{"compound": "Cu2Pt", "space_group": "I41/amd", "system": "(101)-oriented surface, 10.9 Å slab", "method": "r2SCAN+SOC", "calculated bandgap energy [eV]": 0.00}
{"compound": "In4HgSe3", "space_group": "Pmn21", "system": "(110) surface, 12.0 Å film", "method": "HISS", "calculated bandgap energy [eV]": 0.80}
{"compound": "Ni3PdPtFe5", "space_group": "Amm2", "system": "(010)-oriented surface, 7.2 Å slab", "method": "HSE", "calculated bandgap energy [eV]": 0.00}
{"compound": "Ni5Pt6Si", "space_group": "Cmmm", "system": "(010)-oriented surface, 5.8 Å slab", "method": "PBEsol+DMFT", "calculated bandgap energy [eV]": 0.00}
{"compound": "WNbB", "space_group": "Cmcm", "system": "(001)-oriented surface, 7.9 Å slab", "method": "MGGAC", "calculated bandgap energy [eV]": 0.00}
{"compound": "PtLaGeSi", "space_group": "P21/m", "system": "(110)-oriented surface, 9.0 Å slab", "method": "r²SCAN", "calculated bandgap energy [eV]": 0.00}
{"compound": "FeTi3", "space_group": "Pm-3n", "method": "HSE", "calculated bandgap energy [eV]": 0.00}
{"compound": "Cu4NiPtCo2", "space_group": "P3m1", "system": "(11-20)-oriented surface, 5.1 Å slab", "method": "HISS", "calculated bandgap energy [eV]": 0.00}
{"compound": "RbCsSb2S4", "space_group": "C2", "system": "(100)-oriented surface, 7.9 Å slab", "method": "HSE", "calculated bandgap energy [eV]": 2.79}
{"compound": "InCoRhSc", "space_group": "F-43m", "system": "(110)-oriented surface, 8.8 Å slab", "method": "HSE", "calculated bandgap energy [eV]": 0.00}
{"compound": "Ag5IrSc6", "space_group": "Cmmm", "method": "GGA-PBEsol", "calculated bandgap energy [eV]": 0.00}
{"compound": "Ba4SbS2", "space_group": "Cmcm", "method": "r2SCAN+D4", "calculated bandgap energy [eV]": 0.00}
{"compound": "InCdSbSe", "system": "(11-20) film, around 9 Å in thickness, indices relative to the ordered structure's axes, outermost Sb exchanged for Bi", "method": "r²SCAN", "calculated bandgap energy [eV]": 1.39}
{"compound": "GeTe2", "space_group": "I-42d", "observed": "GeTe2 (phase not stated): optical gap 0.7 eV (film, crystallised by annealing at 200 C, 100 nm thick, Tauc plot)", "method": "HSEsol+SOC", "calculated bandgap energy [eV]": 0.00}
{"compound": "La4AsN3", "space_group": "Pm-3m", "method": "HSE", "calculated bandgap energy [eV]": 0.16}
{"compound": "Ru3TiSc2Si3", "space_group": "Amm2", "system": "(010)-oriented surface, 17.4 Å slab", "method": "HSE", "calculated bandgap energy [eV]": 0.00}